Q: What does PET-MAD, harmonic, on a structure that the potential relaxed and DFT didn't give for CaMo$_{4}$Au$_{2}$ in R$\bar{3}$m, No. 166?
A: The lowest optical phonon at Γ (negative if imaginary) by a learned potential is 8 cm⁻¹, the highest phonon at Γ without the LO shift by a learned potential is 235 cm⁻¹, the lowest phonon among the waves that double the cell (negative if imaginary) by a learned potential is -28 cm⁻¹, the most imaginary phonon (negative, or 0 if there is none) by a learned potential is -28 cm⁻¹ and the top of the phonon spectrum by a learned potential is 241 cm⁻¹.

Task: estimate the PET-OMat, harmonic, on a structure that the potential relaxed and DFT didn't result for Y$_{2}$Ge in I2$_{1}$2$_{1}$2$_{1}$, No. 24.
Answer: lowest optical phonon at Γ (negative if imaginary) by a learned potential 13 cm⁻¹, highest phonon at Γ without the LO shift by a learned potential 214 cm⁻¹, lowest phonon among the waves that double the cell (negative if imaginary) by a learned potential 3 cm⁻¹, most imaginary phonon (negative, or 0 if there is none) by a learned potential 0 cm⁻¹, top of the phonon spectrum by a learned potential 214 cm⁻¹ and mean phonon frequency by a learned potential 127 cm⁻¹

Task: estimate the PET-MAD, harmonic, on a structure that the potential relaxed and DFT didn't result for Ag$_{3}$Sn$_{6}$As in P2$_{1}$/m, No. 11.
Answer: lowest optical phonon at Γ (negative if imaginary) by a learned potential 4 cm⁻¹, highest phonon at Γ without the LO shift by a learned potential 226 cm⁻¹, lowest phonon among the waves that double the cell (negative if imaginary) by a learned potential 2 cm⁻¹, most imaginary phonon (negative, or 0 if there is none) by a learned potential 0 cm⁻¹, top of the phonon spectrum by a learned potential 228 cm⁻¹ and mean phonon frequency by a learned potential 115 cm⁻¹

Q: What does PET-MAD, harmonic, on a structure that the potential relaxed and DFT didn't give for lanthanum monoxide (LaO) in Fm$\bar{3}$m, No. 225?
A: The lowest optical phonon at Γ (negative if imaginary) by a learned potential is 311 cm⁻¹, the highest phonon at Γ without the LO shift by a learned potential is 311 cm⁻¹, the lowest phonon among the waves that double the cell (negative if imaginary) by a learned potential is 110 cm⁻¹, the most imaginary phonon (negative, or 0 if there is none) by a learned potential is 0 cm⁻¹, the top of the phonon spectrum by a learned potential is 325 cm⁻¹ and the mean phonon frequency by a learned potential is 206 cm⁻¹.

Q: What does PET-MAD, harmonic, on a structure that the potential relaxed and DFT didn't give for Ga$_{3}$AlO$_{3}$ in C2/m, No. 12?
A: The lowest optical phonon at Γ (negative if imaginary) by a learned potential is 15 cm⁻¹, the highest phonon at Γ without the LO shift by a learned potential is 848 cm⁻¹, the lowest phonon among the waves that double the cell (negative if imaginary) by a learned potential is -27 cm⁻¹, the most imaginary phonon (negative, or 0 if there is none) by a learned potential is -60 cm⁻¹ and the top of the phonon spectrum by a learned potential is 848 cm⁻¹.

Q: What does PET-MAD, harmonic, on a structure that the potential relaxed and DFT didn't give for CaAgCuCl$_{4}$ in Pnma, No. 62?
A: The lowest optical phonon at Γ (negative if imaginary) by a learned potential is 18 cm⁻¹, the highest phonon at Γ without the LO shift by a learned potential is 285 cm⁻¹, the lowest phonon among the waves that double the cell (negative if imaginary) by a learned potential is 15 cm⁻¹, the most imaginary phonon (negative, or 0 if there is none) by a learned potential is 0 cm⁻¹, the top of the phonon spectrum by a learned potential is 285 cm⁻¹ and the mean phonon frequency by a learned potential is 134 cm⁻¹.

Q: What does PET-MAD, harmonic, on a structure that the potential relaxed and DFT didn't give for W$_{2}$RuC in P6$_{3}$/mmc, No. 194?
A: The lowest optical phonon at Γ (negative if imaginary) by a learned potential is 63 cm⁻¹, the highest phonon at Γ without the LO shift by a learned potential is 602 cm⁻¹, the lowest phonon among the waves that double the cell (negative if imaginary) by a learned potential is 36 cm⁻¹, the most imaginary phonon (negative, or 0 if there is none) by a learned potential is 0 cm⁻¹, the top of the phonon spectrum by a learned potential is 620 cm⁻¹ and the mean phonon frequency by a learned potential is 269 cm⁻¹.

Task: estimate the PET-MAD, harmonic, on a structure that the potential relaxed and DFT didn't result for WSi$_{3}$ in Pmma, No. 51.
Answer: lowest optical phonon at Γ (negative if imaginary) by a learned potential 42 cm⁻¹, highest phonon at Γ without the LO shift by a learned potential 519 cm⁻¹, lowest phonon among the waves that double the cell (negative if imaginary) by a learned potential 14 cm⁻¹, most imaginary phonon (negative, or 0 if there is none) by a learned potential 0 cm⁻¹, top of the phonon spectrum by a learned potential 519 cm⁻¹ and mean phonon frequency by a learned potential 293 cm⁻¹

Task: estimate the PET-MAD, harmonic, on a structure that the potential relaxed and DFT didn't result for BaZnO in Cmcm, No. 63.
Answer: lowest optical phonon at Γ (negative if imaginary) by a learned potential 19 cm⁻¹, highest phonon at Γ without the LO shift by a learned potential 480 cm⁻¹, lowest phonon among the waves that double the cell (negative if imaginary) by a learned potential 10 cm⁻¹, most imaginary phonon (negative, or 0 if there is none) by a learned potential 0 cm⁻¹, top of the phonon spectrum by a learned potential 480 cm⁻¹ and mean phonon frequency by a learned potential 149 cm⁻¹

Task: estimate the PET-MAD, harmonic, on a structure that the potential relaxed and DFT didn't result for YGaO$_{2}$ in R$\bar{3}$m, No. 166.
Answer: lowest optical phonon at Γ (negative if imaginary) by a learned potential 69 cm⁻¹, highest phonon at Γ without the LO shift by a learned potential 750 cm⁻¹, lowest phonon among the waves that double the cell (negative if imaginary) by a learned potential 44 cm⁻¹, most imaginary phonon (negative, or 0 if there is none) by a learned potential 0 cm⁻¹, top of the phonon spectrum by a learned potential 766 cm⁻¹ and mean phonon frequency by a learned potential 293 cm⁻¹

Q: What does PET-MAD, harmonic, on a structure that the potential relaxed and DFT didn't give for Sb3S4 in C2/m?
A: The lowest optical phonon at Γ (negative if imaginary) by a learned potential is 9 cm⁻¹, the highest phonon at Γ without the LO shift by a learned potential is 350 cm⁻¹, the lowest phonon among the waves that double the cell (negative if imaginary) by a learned potential is 5 cm⁻¹, the most imaginary phonon (negative, or 0 if there is none) by a learned potential is 0 cm⁻¹, the top of the phonon spectrum by a learned potential is 350 cm⁻¹ and the mean phonon frequency by a learned potential is 161 cm⁻¹.

Q: What does PET-MAD, harmonic, on a structure that the potential relaxed and DFT didn't give for PdAl2O4 in P2/m?
A: The lowest optical phonon at Γ (negative if imaginary) by a learned potential is 18 cm⁻¹, the highest phonon at Γ without the LO shift by a learned potential is 947 cm⁻¹, the lowest phonon among the waves that double the cell (negative if imaginary) by a learned potential is 9 cm⁻¹, the most imaginary phonon (negative, or 0 if there is none) by a learned potential is 0 cm⁻¹, the top of the phonon spectrum by a learned potential is 957 cm⁻¹ and the mean phonon frequency by a learned potential is 450 cm⁻¹.

Task: estimate the PET-OMat, harmonic, on a structure that the potential relaxed and DFT didn't result for Y$_{2}$Ni$_{2}$S$_{5}$ in Cmc2$_{1}$, No. 36.
Answer: lowest optical phonon at Γ (negative if imaginary) by a learned potential 64 cm⁻¹, highest phonon at Γ without the LO shift by a learned potential 328 cm⁻¹, lowest phonon among the waves that double the cell (negative if imaginary) by a learned potential 40 cm⁻¹, most imaginary phonon (negative, or 0 if there is none) by a learned potential 0 cm⁻¹, top of the phonon spectrum by a learned potential 332 cm⁻¹ and mean phonon frequency by a learned potential 193 cm⁻¹

Q: What does PET-MAD, harmonic, on a structure that the potential relaxed and DFT didn't give for La$_{5}$Ni$_{2}$As in P2$_{1}$/c, No. 14?
A: The lowest optical phonon at Γ (negative if imaginary) by a learned potential is 25 cm⁻¹, the highest phonon at Γ without the LO shift by a learned potential is 144 cm⁻¹, the lowest phonon among the waves that double the cell (negative if imaginary) by a learned potential is 19 cm⁻¹, the most imaginary phonon (negative, or 0 if there is none) by a learned potential is 0 cm⁻¹, the top of the phonon spectrum by a learned potential is 144 cm⁻¹ and the mean phonon frequency by a learned potential is 86 cm⁻¹.

Q: What does PET-MAD, harmonic, on a structure that the potential relaxed and DFT didn't give for WAl$_{2}$As$_{4}$ in P2$_{1}$, No. 4?
A: The lowest optical phonon at Γ (negative if imaginary) by a learned potential is 23 cm⁻¹, the highest phonon at Γ without the LO shift by a learned potential is 394 cm⁻¹, the lowest phonon among the waves that double the cell (negative if imaginary) by a learned potential is 10 cm⁻¹, the most imaginary phonon (negative, or 0 if there is none) by a learned potential is 0 cm⁻¹, the top of the phonon spectrum by a learned potential is 406 cm⁻¹ and the mean phonon frequency by a learned potential is 212 cm⁻¹.

Q: What does PET-MAD, harmonic, on a structure that the potential relaxed and DFT didn't give for Sn$_{2}$WO$_{4}$ in Pnc2, No. 30?
A: The lowest optical phonon at Γ (negative if imaginary) by a learned potential is 10 cm⁻¹, the highest phonon at Γ without the LO shift by a learned potential is 879 cm⁻¹, the lowest phonon among the waves that double the cell (negative if imaginary) by a learned potential is 4 cm⁻¹, the most imaginary phonon (negative, or 0 if there is none) by a learned potential is 0 cm⁻¹, the top of the phonon spectrum by a learned potential is 879 cm⁻¹ and the mean phonon frequency by a learned potential is 282 cm⁻¹.